formula & case & theory & remark & ν̃_harm [cm⁻¹] \\
\hline
SiO2 (amorphous, surface OH: 4.1 nm⁻²) & band of the Si-O stretch of OH bonded to Si (mixed with the motion of the slab's own bonds; one mode per cell) at the reacting site after the step O-H* + O-Hf(NEtMe)3* → (O)2Hf(NEtMe)2* + HNEtMe (earlier: Hf(NEtMe)4 binds at O-H and loses NEtMe as HNEtMe), 1.5 nm² cell & PBEsol & such values missed their lab check in r2SCAN+rVV10; one small patch, and a learned potential made the glass; the product may have lower forms; less sure, as it couples to atoms that were held & 896 \\